La3ZnIn2 (P-3m1) | N12 | density of states within about 0.4 eV of the Fermi energy 0.968 states/eV per atom
Ir2Al3 (P-3m1), neutral Al-on-Ir antisite, 45-atom cell | SCAN+rVV10 | density of states within about 0.4 eV of the Fermi energy 0.448 states/eV per atom
LiCu8 (C2/m) | HSE06 | density of states within about 0.4 eV of the Fermi energy 0.232 states/eV per atom
Sc4Ru3In (P4/mmm), Mg substituting for Sc, 1 in 16 | HSE06 | density of states within about 0.4 eV of the Fermi energy 0.406 states/eV per atom
Pd3Te8 (R-3), Sn substituting for Pd, 1 in 9 | r2SCAN+SOC | density of states within about 0.4 eV of the Fermi energy 0.534 states/eV per atom
Nb2FeB2 (P4/mbm), Ru substituting for Fe, 1 in 6 | r²SCAN | density of states within about 0.4 eV of the Fermi energy 0.375 states/eV per atom | spin polarization ratio near the Fermi energy 6.45 % | total magnetic moment per cell 10.27 Bohr magnetons | largest local spin magnetic moment μ_spin 2.287 Bohr magnetons
HfRuFeGa (F-43m), neutral Hf-on-Ru antisite, 32-atom cell | r²SCAN (remark: doubtful) | density of states within about 0.4 eV of the Fermi energy 0.538 states/eV per atom | spin polarization ratio near the Fermi energy -50.33 % | total magnetic moment per cell 6.176 Bohr magnetons | largest local spin magnetic moment μ_spin 1.789 Bohr magnetons
SrPd2ZnGa (I-4m2) | LDA | density of states within about 0.4 eV of the Fermi energy 0.432 states/eV per atom
Ta2PdS6 (C2/m), Ir substituting for Ta, 1 in 6 | r2SCAN+D3(BJ)+SOC (remark: doubtful: the average over energy may be far from the value at the Fermi level itself, and can even change the other way) | density of states within about 0.4 eV of the Fermi energy 0.113 states/eV per atom
Zr6IrTe2 (P31m) | vdW-DF2 | density of states within about 0.4 eV of the Fermi energy 0.746 states/eV per atom
SnGeSi4 (P-3m1), gallium-on-tin substitution (GaSn), 1 in 6 | r²SCAN | density of states within about 0.4 eV of the Fermi energy 0.074 states/eV per atom
ScRh2Si (I4/mmm) | r2SCAN+SOC | density of states within about 0.4 eV of the Fermi energy 0.312 states/eV per atom
Ge2Si3C2 (Cm), neutral missing germanium atom (VGe) (site 3 of 4), 42-atom cell | HSE06 (remark: doubtful: the run may have ended in a false, metastable or unconverged electronic or spin state) | density of states within about 0.4 eV of the Fermi energy 0.169 states/eV per atom
AuInSn (Cm), neutral native tin interstitial (Sn_i), 36-atom cell | HSE06 | density of states within about 0.4 eV of the Fermi energy 0.303 states/eV per atom
Ba2AgO3 (Immm), chlorine-on-oxygen substitution (ClO) (next to 2 Ag), 1 in 15 | HSE03 (remark: doubtful: the cells may differ in a second way, such as a distortion that only some of them made, so their differences needn't come from the stated change) | density of states within about 0.4 eV of the Fermi energy 0.001 states/eV per atom
TiMoS3Te (P3m1), bismuth-on-molybdenum substitution (BiMo) (next to 6 S), 1 in 6 | LDA | density of states within about 0.4 eV of the Fermi energy 0.472 states/eV per atom
Sc5Ir3 (P-1), neutral native iridium interstitial (Ir_i), 32-atom cell | HSE06 | density of states within about 0.4 eV of the Fermi energy 0.444 states/eV per atom
Ba5Au2Ga (Fmmm), lithium-on-gold substitution (LiAu), 1 in 8 | vdW-DF-C09 | density of states within about 0.4 eV of the Fermi energy 0.952 states/eV per atom
Sc3Pd12Sb (P4/mmm) | GGA-PBEsol | density of states within about 0.4 eV of the Fermi energy 0.545 states/eV per atom
Sc2Rh5B2Ge (P4/mbm), Zr substituting for Sc, 1 in 8 | r2SCAN+SOC | density of states within about 0.4 eV of the Fermi energy 0.256 states/eV per atom
Al4B4N7P (Pm), silicon-on-boron substitution (SiB) (site 3 of 4), 25% Si | GGA-PBEsol | density of states within about 0.4 eV of the Fermi energy 0.095 states/eV per atom
Ti4MoRu3 (P4/mmm) | GGA-PBEsol | density of states within about 0.4 eV of the Fermi energy 0.572 states/eV per atom
Pd3Ag2Sn (P2/m), platinum-on-palladium substitution (PtPd) (next to 6 Ag, 4 Pd and 2 Sn), 1 in 12 | vdW-DF2 | density of states within about 0.4 eV of the Fermi energy 0.330 states/eV per atom
CrRhPt4 (Cm) | r²SCAN | density of states within about 0.4 eV of the Fermi energy 1.216 states/eV per atom | spin polarization ratio near the Fermi energy 36.97 % | largest local spin magnetic moment μ_spin 2.943 Bohr magnetons
Cu3Au-type Pt3Sn, gold-on-platinum substitution (AuPt), 8.33% Au | r²SCAN | density of states within about 0.4 eV of the Fermi energy 0.287 states/eV per atom
YPd2Sn (P63/mmc) | SG4 | density of states within about 0.4 eV of the Fermi energy 0.500 states/eV per atom
La2Ni4InGa3 (P-4m2), neutral native lanthanum interstitial (La_i), 30-atom cell | r2SCAN+rVV10+SOC | density of states within about 0.4 eV of the Fermi energy 0.585 states/eV per atom
MoCoNi2Si5 (I-4m2) | HSE03 | density of states within about 0.4 eV of the Fermi energy 0.315 states/eV per atom
Ti4WIn3 (P4/mmm) | rev-vdW-DF2 | density of states within about 0.4 eV of the Fermi energy 0.776 states/eV per atom
YFeB (P4/nmm), neutral missing boron atom (VB), 24-atom cell | HISS | density of states within about 0.4 eV of the Fermi energy 0.372 states/eV per atom | spin polarization ratio near the Fermi energy -4.74 % | total magnetic moment per cell 12.83 Bohr magnetons | largest local spin magnetic moment μ_spin 2.319 Bohr magnetons
Ti3TaPt2Al6 (Imm2) | r²SCAN | density of states within about 0.4 eV of the Fermi energy 0.581 states/eV per atom
Ta3W2Mo (Pm), neutral missing tantalum atom (VTa) (next to 4 Mo, 4 Ta and 6 W), 36-atom cell | HSEsol | density of states within about 0.4 eV of the Fermi energy 0.636 states/eV per atom